{"formula": "CoNi3B2", "sg": "Fmm2", "case": "-1% uniaxial strain along [001]", "xc": "WC", "magnetization M [μB per atom]": 0.13}
{"formula": "CsBiO2", "sg": "No. 166", "xc": "MACE-MPA-0 (machine-learned potential)", "remark": "without LO-TO splitting", "ω_max(Γ) [1/cm]": 337}